DFT results

Within MN15, monoclinic GaAlCa2O5 in #8 (remark: doubtful: it includes the strain energy of another functional's geometry) is found to have a ΔH_mix relative to Ca2Al2O5 (Fmmm) and Ca2Ga2O5 (Fmmm) of 0.259 meV per atom.
cubic GaZnCoAg in #216 was studied in MACE-MPA-0 (machine-learned potential), where its compression modulus equals 115 GPa.
Fe7Al2 in P-3m1 (+2.4% biaxial strain in the (0001) plane) was studied in PBEsol+DMFT, where its largest screened d-shell local moment in the paramagnetic phase equals 2.358 μ_B and its maximum equal-time d-shell moment equals 2.639 μ_B.
monoclinic Sn2Ag3CuY4 in #8 was studied in GAM (remark: doubtful: it relaxed to a cell whose proportions differ from the given one's by over 8%), where its near-Fermi-level density of states (DOS, window half-width ≈ 0.4 eV) equals 0.735 states/eV per atom and its ΔH_mix relative to Y2Cu2Sn (Cmmm) and Y2Ag2Sn (Cmmm) equals 15.38 meV per atom.